DFT results

| crystal | space group | system | method | result | experimental value |
|---|---|---|---|---|---|
| Sb2Se2Te | - | sheet, under -1.5% of biaxial strain in its plane | DFT (PBE) | lattice constant a 4.078 Å; height between the outermost atoms 7.112 Å | - |
| AsCa2Li2P | Pmm2, orthorhombic | - | DFT (PBE) | lattice constant a 4.060 Å; lattice constant b 4.232 Å; lattice constant c 7.329 Å; density 2.636 g/cm³; mean distance to the nearest neighbour 2.664 Å; mean distance from P to its 3 nearest neighbours 2.417 Å | - |
| GeSiTaTi | Pmn21, orthorhombic | - | DFT (PBE) | lattice constant a 3.489 Å; lattice constant b 7.779 Å; lattice constant c 4.774 Å; density 8.446 g/cm³; mean distance to the nearest neighbour 2.600 Å; shortest distance between two atoms 2.548 Å | - |
| CdI2-type Br2Fe | - | - | rev-vdW-DF2 | lattice constant a 3.674 Å; lattice constant c 6.214 Å | a = 3.74 Å (CdI2 type) |